Computed values

MgZnO2 (P-4m2), (100) surface, 8.1 Å film by PBEsol+D3(BJ) (remark: doubtful: it includes the strain energy of another functional's geometry) -> surface energy γ 1.54 J/m2
Si$_{10}$Ta$_{2}$W$_{3}$ (No. 12), (001) slab, 10.2 Å film by mTASK -> density of states within about 0.2 eV of the Fermi energy 0.292 states/eV per atom
SrPb2O2Cl2 (C2/m), neutral Sr-on-Pb antisite, 28-atom cell, from the pure elements by rVV10 -> formation energy E$_{f}$ -3.56 eV
BaS$_{4}$Sr$_{3}$ (No. 123) by PET-MAD-S 1.6+D3(BJ) (machine-learned potential) -> elastic stiffness coefficient c$_{44}$ 25.53 GPa, Hill-averaged Poisson ratio 0.235, polycrystalline longitudinal sound velocity 5.041 km/s, polycrystalline shear wave velocity 2.967 km/s, Debye temperature Θ$_{D}$ from the average sound velocity 319.9 K